DFT results

formula  case  theory  remark  migration energy for long-range transport measured from the global-minimum site, charge state +1 [eV]
amorphous indium gallium zinc oxide (In:Ga:Zn = 1:1:2 in atomic ratio) with interstitial hydrogen  averaged across samples  HSE06  a learned potential made the glass; the activation energy is too high, to judge by measurements  1.27